First-principles data

Within DFT-PBEsol, In4PbSnSr2Zn2 in P4mm ((2+2) SL) (remark: doubtful: the k-mesh, or the interpolation on it, may be too coarse) is found to have a density of states within about 0.4 eV of the Fermi energy of 0.302 states/eV per atom. AgGaSSe in P-4m2 ((2+2) SL) was studied in DFT-PBEsol, where its B0 equals 66 GPa.